DFT results

- ThMn2Fe3 in P6mm: r2SCAN density 8.83 g/cm³, energy above competing phases 75 meV/atom, cohesive energy 4.34 eV/atom, states at Fermi level 0.95 per eV per atom
- PbGaCl3 in R3c: optB86b-vdW density 4.56 g/cm³
- Ag$_{2}$MgSe$_{2}$ in P$\bar{3}$m1, no. 164: r2SCAN density 6.27 g/cm³, energy above competing phases 60 meV/atom, cohesive energy 3.11 eV/atom
- cubic RbCaCl$_{3}$: r2SCAN+rVV10 density 2.54 g/cm³, cohesive energy 4.02 eV/atom
- NaYS$_{2}$ in R$\bar{3}$m, no. 166: r2SCAN density 3.23 g/cm³, energy above competing phases -163 meV/atom, cohesive energy 4.92 eV/atom
- CdGeS$_{3}$ in I$\bar{4}$2d, no. 122: r2SCAN density 3.78 g/cm³, energy above competing phases 19 meV/atom, cohesive energy 3.31 eV/atom
- AcB2C2 in P4/mbm: r2SCAN density 7.26 g/cm³, energy above competing phases -48 meV/atom, cohesive energy 6.65 eV/atom, states at Fermi level 0.15 per eV per atom
- BaB$_{6}$ in Pm$\bar{3}$m, no. 221: r2SCAN density 4.32 g/cm³, energy above competing phases -503 meV/atom, cohesive energy 6.10 eV/atom, states at Fermi level 0.01 per eV per atom; vs observed: density = 4.36 g/cm³ (cubic, 289 K)
- LuYS3 in Pnma: r2SCAN density 5.70 g/cm³, energy above competing phases 31 meV/atom, cohesive energy 5.80 eV/atom
- ScInBr$_{6}$ in R3, no. 146: r2SCAN+rVV10 density 4.35 g/cm³, energy above competing phases 10 meV/atom, cohesive energy 3.44 eV/atom
- rock-salt YSe in Fm-3m: r2SCAN+rVV10 density 5.90 g/cm³, energy above competing phases -37 meV/atom, cohesive energy 5.56 eV/atom, states at Fermi level 0.49 per eV per atom
- CaPd$_{3}$P in P4/nmm, no. 129: r2SCAN density 7.36 g/cm³, energy above competing phases -15 meV/atom, cohesive energy 4.41 eV/atom, states at Fermi level 0.44 per eV per atom
- BaSbO3 in Fm-3m: r2SCAN density 6.68 g/cm³, energy above competing phases 70 meV/atom, cohesive energy 4.82 eV/atom
- La3PdIn5 in P-62m: r2SCAN density 7.50 g/cm³, energy above competing phases -6 meV/atom, cohesive energy 3.85 eV/atom, states at Fermi level 0.40 per eV per atom
- (NO$_{2}$)BF$_{4}$ in Cm, no. 8: optB86b-vdW density 2.27 g/cm³
- ScAg$_{3}$Hg$_{2}$O$_{2}$ in P$\bar{3}$m1, no. 164: r2SCAN density 9.90 g/cm³, cohesive energy 3.61 eV/atom, states at Fermi level 0.19 per eV per atom
- La$_{3}$Co in P$\bar{6}$m2, no. 187: r2SCAN+rVV10 density 6.61 g/cm³, energy above competing phases 219 meV/atom, cohesive energy 4.23 eV/atom
- Hg$_{5}$Sn$_{2}$F$_{12}$ in P$\bar{1}$, no. 2: r2SCAN+rVV10 density 7.73 g/cm³, energy above competing phases 3 meV/atom, cohesive energy 3.17 eV/atom
- Hg$_{4}$Tl$_{2}$In in R$\bar{3}$m, no. 166: r2SCAN density 11.25 g/cm³, cohesive energy 1.16 eV/atom, states at Fermi level 0.414 per eV per atom
- Zn2Ir4ReLi in P-6m2, no. 187, no spin: r2SCAN density 16.30 g/cm³, cohesive energy 5.27 eV/atom, states at Fermi level 0.68 per eV per atom
- RbSnCl$_{3}$ in Pna2$_{1}$, no. 33: r2SCAN+rVV10 density 3.17 g/cm³, energy above competing phases 27 meV/atom, cohesive energy 3.31 eV/atom
- Ni$_{2}$CdIn$_{2}$ in P$\bar{3}$m1, no. 164: r2SCAN density 8.73 g/cm³, energy above competing phases 45 meV/atom, cohesive energy 3.17 eV/atom, states at Fermi level 0.43 per eV per atom
- spinel Sn$_{3}$N$_{4}$ in Fd$\bar{3}$m, no. 227: r2SCAN density 7.42 g/cm³, energy above competing phases 89 meV/atom, cohesive energy 4.05 eV/atom; vs observed: density = 7.42 g/cm³ (γ, spinel)
- LiMgPtCu in F$\bar{4}$3m, no. 216: r2SCAN density 8.60 g/cm³, energy above competing phases 93 meV/atom, cohesive energy 3.63 eV/atom, states at Fermi level 0.27 per eV per atom
- LaPtB in P213: r2SCAN density 10.38 g/cm³, energy above competing phases 185 meV/atom, cohesive energy 6.09 eV/atom, states at Fermi level 0.40 per eV per atom
- BeAs in P21/m: r2SCAN density 4.26 g/cm³, energy above competing phases 3 meV/atom, cohesive energy 3.53 eV/atom
- Hf$_{3}$Zr$_{3}$CoIn$_{2}$ in P$\bar{6}$2m, no. 189: r2SCAN density 9.55 g/cm³, cohesive energy 5.37 eV/atom, states at Fermi level 1.053 per eV per atom
- hexagonal YPdAl: r2SCAN density 6.20 g/cm³, energy above competing phases 14 meV/atom, cohesive energy 4.85 eV/atom, states at Fermi level 0.66 per eV per atom
- LaMgPt in P$\bar{6}$2m, no. 189: r2SCAN density 8.43 g/cm³, energy above competing phases -33 meV/atom, cohesive energy 4.73 eV/atom, states at Fermi level 0.79 per eV per atom
- Sr$_{2}$Cu$_{2}$Ga in R$\bar{3}$m, no. 166: r2SCAN density 4.42 g/cm³, energy above competing phases 18 meV/atom, cohesive energy 3.07 eV/atom, states at Fermi level 0.58 per eV per atom
- Y$_{2}$Mg$_{2}$Ru in I4/mmm, no. 139: r2SCAN density 4.56 g/cm³, energy above competing phases -8 meV/atom, cohesive energy 3.84 eV/atom, states at Fermi level 0.47 per eV per atom
- InSnSeCl in Pmn21: rev-vdW-DF2 density 5.16 g/cm³